{"formula": "Ca3AuZn3", "sg": "C2/m", "xc": "r2SCAN meta-GGA", "g(E_F) [per eV per atom]": 0.65}
{"formula": "Zr2As2TeS", "sg": "Imm2", "xc": "r2SCAN meta-GGA", "abs. cross section per particle volume (small sphere in water, 400–700 nm) [μm²/μm³]": 11, "abs. cross section per particle volume (small sphere in water, 700–1350 nm) [μm²/μm³]": 5.4}
{"formula": "ZrSnF6", "sg": "P2/c", "xc": "r2SCAN+rVV10", "B_0 [GPa]": 50}
{"formula": "BaCo10As6", "sg": "Pnma", "xc": "r2SCAN meta-GGA", "orbital-resolved DOS at E_F for Ba 5d (eV⁻¹ per Ba atom)": 0.20, "orbital-resolved DOS at E_F for Co 3d (eV⁻¹ per Co atom)": 0.55, "orbital-resolved DOS at E_F for As 4s (eV⁻¹ per As atom)": 0.022, "orbital-resolved DOS at E_F for As 4p (eV⁻¹ per As atom)": 0.23}
{"formula": "La3CTe", "sg": "Pnma", "xc": "r2SCAN+rVV10", "average Bader volume per La atom [Å^3]": 26.4, "average Bader volume per C atom [Å^3]": 19.4, "average Bader volume per Te atom [Å^3]": 39.7}
{"formula": "In5Bi6", "sg": "Immm", "xc": "r2SCAN+rVV10", "ε_2^inter(0.5 eV)": 133, "ε_2^inter(0.75 eV)": 99, "ε_2^inter(1 eV)": 74, "ε_2^inter(1.25 eV)": 53, "ε_2^inter(1.5 eV)": 45, "ε_2^inter(2 eV)": 29}
{"formula": "Ca2CuAl4Ge2", "sg": "I4/mmm", "xc": "r2SCAN meta-GGA", "Ge-site V_zz [×10²¹ V/m²]": 1.02, "asymmetry parameter of the electric field gradient at Ge": 0.00, "magnitude of e²qQ/h at the Ge site [MHz]": 4.82, "highest nuclear quadrupole resonance frequency of germanium [MHz]": 0.803}
{"formula": "La2Zn3Al6", "sg": "P-62m", "xc": "r2SCAN meta-GGA", "abs. cross section per particle volume (small sphere in water, 400–700 nm) [μm²/μm³]": 9.4, "abs. cross section per particle volume (small sphere in water, 700–1350 nm) [μm²/μm³]": 2.8}
{"formula": "TiCoNiSn", "sg": "F-43m", "xc": "r2SCAN meta-GGA", "calculated band gap E_g [eV]": 0.00}
{"formula": "MgSnSe2", "sg": "R-3m", "xc": "r2SCAN meta-GGA", "cell volume per atom [Å³ per atom]": 24.2}
{"formula": "Na2In2GeSe6", "sg": "Cc", "xc": "r2SCAN+rVV10", "first-neighbor distance r(Ge–Se) [Å]": 2.34, "first-neighbor distance r(In–Se) [Å]": 2.57, "first-neighbor distance r(Na–Se) [Å]": 2.85}
{"formula": "Y2Co2O7", "sg": "R-3", "xc": "r2SCAN+U", "m_e* in the ab plane [mₑ]": 1.1, "conduction-band effective mass along c [mₑ]": 0.77}
{"formula": "VNi15Sn4", "sg": "P4/mmm", "xc": "r2SCAN meta-GGA", "⟨q_Bader⟩(V) [e]": 1.16, "⟨q_Bader⟩(Ni) [e]": -0.23, "⟨q_Bader⟩(Sn) [e]": 0.57}
{"formula": "Ag2AuAlF6", "sg": "C2/m", "xc": "r2SCAN meta-GGA", "2p orbital population per F atom (occupied states)": 5.7, "DOS-weighted average of E − E_VBM over occupied F 2p states [eV]": -4.43}
{"formula": "Mg4NiPt5", "sg": "P4/mmm", "xc": "r2SCAN meta-GGA", "cell volume per atom [Å³ per atom]": 15.0}
{"formula": "ZrTiCoPd", "sg": "P4mm", "xc": "r2SCAN meta-GGA", "hyperbolic bandwidth [eV]": 0.00, "interband ε_2 averaged over 800–2500 nm": 43}